Calculated properties

At the GGA-PBEsol level, the (100) surface of Sr2ScO3Cl [P4/nmm] (8.1 Å film) shows an electron affinity of 1.6 eV. At the r²SCAN level, Sn substituting for Cu in stannite Cu2HgSiTe4 [I-42m] (1 in 8) shows a substitution energy of 1.8 eV. At the r²SCAN level, the Ta_Zr defect (next to 3 S and 3 Se) in a sheet of Zr2TiS3Se3 (site fraction 1/6) shows a work function of 5.4 eV. At the PET-OMat-S (machine-learned potential) level, TiIrP [P-62m] shows a volume of 14 Å³ per atom.